PBEsol run on Sr2BaAs2 (P-3m1, No. 164) (remark: doubtful: the cell and its end members may not have kept one structure) finished: energy of mixing from Sr3As2 and Ba3As2 in the P-3m1 structure = -14.26 meV/atom